crystal; symmetry; theory; lowest optical phonon at the zone centre (negative if imaginary) [cm⁻¹]
UNi4Al; F-43m, no. 216; MACE-MPA-0 (machine-learned potential); 51.91